DFT results

With r2SCAN meta-GGA, we obtain for the (110) face of scandium hafnium silicide ScHf₃Si₄ (space group Pmm2, No. 25) a surface energy of 1.60 J m⁻².
Calculations on the (100) face of sodium gallium chloride NaGaCl₄ (space group P2₁2₁2₁, No. 19) with r2SCAN+rVV10 (remark: perhaps lowered by a distortion) yield a surface energy of 0.22 J m⁻².
With r2SCAN+rVV10, we obtain for a (211)-oriented As₂InTe surface (space group P4/mmm, No. 123) (remark: perhaps lowered by a distortion) a surface energy of 0.17 J m⁻².
With r2SCAN meta-GGA, we obtain for the (111) face of lanthanum nickel silicide La₃Ni₃Si₇ (space group Amm2, No. 38) (without spin polarization) a surface energy of 1.34 J m⁻².
With r2SCAN meta-GGA, we obtain for the (11-20) surface of LiNbO3-type MgTiO3 (space group R3c) a surface energy of 1.55 J m⁻².
With r2SCAN meta-GGA, we obtain for the (010) face of calcium ruthenium oxide Ca₂RuO₄ (space group Pbca, No. 61) a surface energy of 1.17 J m⁻².
Calculations on the (021) surface of Fe6Ga5 (space group C2/m) with r2SCAN meta-GGA yield a surface energy of 1.75 J m⁻².
Calculations on the (221) face of titanium tantalum boride TiTa₂B₂ (space group P4/mbm, No. 127) with r2SCAN meta-GGA yield a surface energy of 3.31 J m⁻².
With r2SCAN meta-GGA, we obtain for the (111) face of beryllium vanadium oxide Be₁₅VO₁₆ (space group P1, No. 1) a surface energy of 1.18 J m⁻².
With r2SCAN meta-GGA, we obtain for a (221)-oriented L12 Fe₃Ni surface (space group Pm3̄m, No. 221) a surface energy of 2.39 J m⁻².
Calculations on a (101̄0)-oriented hcp Al surface (space group P6₃/mmc, No. 194) with r2SCAN meta-GGA yield a surface energy of 0.86 J m⁻². Experimentally, Al (phase not stated) has a mean surface energy of 1.08 J/m² (at melting point).
With r2SCAN meta-GGA, we obtain for the (203) face of Ti-Mn-Rh compound Ti₃Mn₂Rh (space group P4/mmm, No. 123) a surface energy of 2.20 J m⁻².